Q: What does DFT-PBEsol give for Ga4P2AsSb in Cm?
A: The unit-cell edge length a is 13.29 Å, the length of lattice vector b is 4.002 Å, the c-axis lattice parameter is 6.932 Å, the mass density is 4.916 g/cm3, the nearest-neighbor distance averaged over all atoms is 2.401 Å and the conventional unit-cell parameter β is 100.0 °.